| formula | system | functional | remark | most stable charge state over the full Si bandgap [e] |
|---|---|---|---|---|
| an O vacancy with added 2 H near the interface of HfO2/SiO2 on Si(001) | 0.1 Å into the amorphous SiO2 from interface 1, the upper (001) face of Si against SiO2 | r²SCAN | one site in one model; shallow levels aren't counted | 0.00 |
| O vacancy with added 2 F near the interface of SiO2 on Si(001) (model 2) | 5.2 Å into the amorphous SiO2 from interface 1 | r²SCAN | one site in one model; shallow levels aren't counted | 0.00 |
| H_i close to the Si(111)–Si3N4 boundary | 2.4 Å into the Si from interface 1, bonded to 1 Si at charge +1, bonded to 1 Si at charge -1 | r²SCAN | one site in one model; shallow levels aren't counted | 1 |
| O vacancy near the interface of a Hf0.5Zr0.5O2 and SiO2 bilayer on Si(001), Hf0.5Zr0.5O2 outermost | 1.6 Å into the amorphous SiO2 from interface 2, the first interface of SiO2 with Hf0.5Zr0.5O2, at a site bonded to 2 Si | HISS | one site in one model; shallow levels aren't counted | 0.00 |